First-principles data

Hf6CN5 [Cmmm] by DFT (r2SCAN) → volume per atom 11.7 Å^3/atom
Ni3Au2CuSn6 [P-31m] by DFT (PBEsol) → volume per atom 18.7 Å^3/atom
rhombohedral Ti8C5O3 [R-3m, rhombohedral], neutral Ti vacancy (next to 4 C and 2 O), 32-atom cell, chemical potentials of the pure elements by r2SCAN-L (remark: doubtful: it includes the strain energy of another functional's geometry) → defect formation energy 4.53 eV
Sc6PtSe2 [P-62m] by DFT (r2SCAN) → near-Fermi-level density of states (DOS, window half-width ≈ 0.4 eV) 0.977 states/eV per atom, single-crystal elastic constant C11 74.56 GPa, single-crystal elastic constant C12 129.0 GPa, single-crystal elastic constant C13 58.42 GPa, single-crystal elastic constant C33 125.2 GPa, single-crystal elastic constant C44 61.65 GPa
orthorhombic LiCs2Sb (010) surface [Cmcm, orthorhombic], film 17.5 angstroms in thickness by SG4 → ionisation energy 2.15 eV
orthorhombic TaTi3Ge2Si6 [C222, orthorhombic] by HSE12s → near-Fermi-level density of states (DOS, window half-width ≈ 0.4 eV) 0.220 states/eV per atom
rhombohedral Al6ZnPdSr2 [R-3, rhombohedral], Si incorporated on the Al sublattice, site fraction 1/24 by DFT (r2SCAN) → substitution energy E_sub 0.51 eV
orthorhombic Ni5Ru (010) surface [Pmmn, orthorhombic], film 3.7 angstroms in thickness by hybrid DFT (HSE06) → total magnetic moment per atom 1.07 μ_B/atom
TaVB3 [Cmcm], (001) surface, 6.1 Å film by hybrid DFT (HSE06) → computed bandgap energy 0.00 eV
tetragonal Co3VSi5 [I-4m2, tetragonal], Pt incorporated on the Co sublattice (next to 8 Si), site fraction 1/12 by v2-sregTM → near-Fermi-level density of states (DOS, window half-width ≈ 0.4 eV) 0.321 states/eV per atom
RuIr2Co9 [P-6m2], Fe substituting for Co (site 5 of 5), 11.1% Fe by HSE12s (remark: doubtful: the cells may be in different spin or electronic states, so their differences needn't come from the stated change) → near-Fermi-level density of states (DOS, window half-width ≈ 0.4 eV) 0.437 states/eV per atom, spin polarization around the Fermi energy -16.21 %, cell spin magnetic moment 20.96 μB
monoclinic ZrAg2Rb2Se2Te2 [C2, monoclinic], neutral Te antisite on the Ag site (site 2 of 2), 36-atom cell, chemical potentials of the pure elements by hybrid DFT (HSE06) → defect formation energy 1.92 eV
tetragonal Zn4AuPd3 (110) surface [P4/mmm, tetragonal], film 6.1 angstroms in thickness by DFT (r2SCAN) → near-Fermi-level density of states (DOS, window half-width ≈ 0.2 eV) 0.327 states/eV per atom
rhombohedral Nb3N2 (0001) surface [R-3c, rhombohedral], film 10.3 angstroms in thickness by DFT-LDA (remark: doubtful: it includes the strain energy of another functional's geometry) → surface energy 3.01 J/m2
tetragonal AlRh3 [P4/mbm, tetragonal] by r2SCAN+rVV10 → near-Fermi-level density of states (DOS, window half-width ≈ 0.4 eV) 0.789 states/eV per atom
cubic BiZr [P213, cubic] by DFT-LDA (remark: doubtful: it includes the strain energy of another functional's geometry) → formation energy -0.47 eV atom⁻¹
monoclinic ordered CdSe0.625Te0.375 [Pm, monoclinic], Sb incorporated on the Se sublattice (site 1 of 5), site fraction 1/10 by DFT (PBEsol) → substitution energy E_sub 2.05 eV
orthorhombic Cd2PdMn3Ti2 [Fmmm, orthorhombic] by DFT (PBEsol) (remark: doubtful) → total magnetic moment per atom 0.61 μ_B/atom
K2CuAgHf2S6 [Amm2] by PET-OMat-S (machine-learned potential) → elastic Debye temperature θD 245.8 K
tetragonal ZrO2 by DFT (PBEsol) → bulk modulus B0 191 GPa [experimental value: ZrO2 (phase not stated): bulk modulus 212 GPa]
monoclinic SnZrS4 [P21/m, monoclinic], 2D sheet, 2-layer by r2SCAN+D3(BJ) → cleavage energy 0.33 J/m2
rhombohedral ZrBi2SrO6 [R3, rhombohedral], neutral Zr vacancy, 40-atom simulation cell by hybrid DFT (HSE06) → average outward breathing displacement of the defect's nearest neighbours 0.531 Å, largest displacement of a host atom 0.887 Å
EuCd2Sb2 [P-3m1] by DFT (PBEsol) → formation energy -0.50 eV atom⁻¹
tetragonal CuHfGe2 [P4/nmm, tetragonal], Ti incorporated on the Hf sublattice, site fraction 1/8 by hybrid DFT (HSE06) → near-Fermi-level density of states (DOS, window half-width ≈ 0.4 eV) 0.316 states/eV per atom